We ran r2SCAN+rVV10 on PbPdHf (P4mm, No. 99) and found that its calculated density is 12.48 g/cc, its energy relative to competing phases is 136 meV per atom, its atomization energy per atom is 5.13 eV per atom and its DOS(EF) is 0.66 per eV per atom.